First-principles data

At the r²SCAN level, tetragonal neptunium tetraboride (P4/mbm) shows an energy of formation of -0.6 eV per atom.
At the r²SCAN+U level, TlAlTiSiO6 (I41/a) shows a net moment of 0.0 μB per atom.